Cs2Cu2PaS4 in C2/m by r²SCAN+rVV10 => VBM-referenced center of mass of the occupied Pa 5f partial DOS -2.05 eV, number of electrons in occupied 3p states per S atom 4.8, VBM-referenced center of mass of the occupied S 3p partial DOS -4.45 eV
CsTlSnBr6 in P312 by r²SCAN+rVV10 => VBM-referenced center of mass of the occupied Sn 5s partial DOS -7.61 eV, number of electrons in occupied 5p states per Sn atom 1.9, number of electrons in occupied 4p states per Br atom 5.4, VBM-referenced center of mass of the occupied Br 4p partial DOS -1.46 eV
Na4Ca2GeAs4 in Cc by r²SCAN+rVV10 => VBM-referenced center of mass of the occupied As 4p partial DOS -1.65 eV
Rb2MgU2Te6 in C2/m by r²SCAN+rVV10 => VBM-referenced center of mass of the occupied Te 5s partial DOS -10.48 eV, number of electrons in occupied 5p states per Te atom 4.6, VBM-referenced center of mass of the occupied Te 5p partial DOS -2.08 eV
LiIn2TiCl6 in P-1 by r²SCAN+U => VBM-referenced center of mass of the occupied Cl 3p partial DOS -3.16 eV
Hg2Ge2AsP3 in C2 by r²SCAN => VBM-referenced center of mass of the occupied As 4s partial DOS -11.01 eV, number of electrons in occupied 4p states per As atom 3.8, VBM-referenced center of mass of the occupied As 4p partial DOS -3.07 eV, number of electrons in occupied 3p states per P atom 3.9, VBM-referenced center of mass of the occupied P 3p partial DOS -3.50 eV
AgCrZrS4 in P2/m by r²SCAN => VBM-referenced center of mass of the occupied S 3p partial DOS -3.07 eV
CdIn2Te2Se2 in P1 by r²SCAN+rVV10 => VBM-referenced center of mass of the occupied Te 5s partial DOS -10.58 eV, number of electrons in occupied 5p states per Te atom 4.5, VBM-referenced center of mass of the occupied Te 5p partial DOS -1.94 eV, number of electrons in occupied 4p states per Se atom 4.7, VBM-referenced center of mass of the occupied Se 4p partial DOS -2.35 eV
NaTlFe2Cl8 in C2/m by r²SCAN+U+rVV10 => VBM-referenced center of mass of the occupied Cl 3p partial DOS -1.50 eV
half-Heusler LuNiBi by r²SCAN => VBM-referenced center of mass of the occupied Bi 6s partial DOS -11.85 eV, number of electrons in occupied 6p states per Bi atom 3.7, VBM-referenced center of mass of the occupied Bi 6p partial DOS -3.62 eV
KLiInAs2 in C2/m by r²SCAN+rVV10 => VBM-referenced center of mass of the occupied As 4s partial DOS -10.35 eV, number of electrons in occupied 4p states per As atom 4.0, VBM-referenced center of mass of the occupied As 4p partial DOS -2.22 eV
NaZnInCl4 in P21/m by r²SCAN+rVV10 => VBM-referenced center of mass of the occupied Cl 3p partial DOS -2.42 eV
LaI2Cl in Cmcm by r²SCAN+rVV10 => VBM-referenced center of mass of the occupied Cl 3p partial DOS -2.67 eV
TlSrTiBr6 in Cc by r²SCAN+U+rVV10 => VBM-referenced center of mass of the occupied Br 4p partial DOS -2.47 eV
Ag9GaS6 in P1 by r²SCAN => VBM-referenced center of mass of the occupied S 3p partial DOS -3.06 eV
CaSn4Te5 in I4/mmm by r²SCAN+rVV10 => VBM-referenced center of mass of the occupied Te 5p partial DOS -3.03 eV